{"compound": "PtTiZr2", "space_group": "Ama2, no. 40", "method": "DFT-r2SCAN", "E_form [eV atom⁻¹]": -0.61}